Calculated properties

Within ωB97X-D3(BJ), gaseous Ga(OEt)3⁻ (doublet, anion of: triethoxogallium) is found to have a distance between the central Ga atom and a coordinating O atom of 1.873 Å, a narrowest O–Ga–O angle of 107 degrees and a largest ∠O–Ga–O of 108 degrees.